Simulation summary

[revPBE] willemite-II Si3N4 (space group I-43d) (remark: doubtful: it includes the strain energy of another functional's geometry): total energy with respect to the P63/m structure = 107.3 meV atom⁻¹